Simulation summary

zinc-blende GaSb (F-43m), -1.5% biaxial strain in the (110) plane | r²SCAN | energy difference ΔE with respect to the unstrained lattice: 4.890 meV atom⁻¹ | average in-plane stress (tensile positive): -1.842 GPa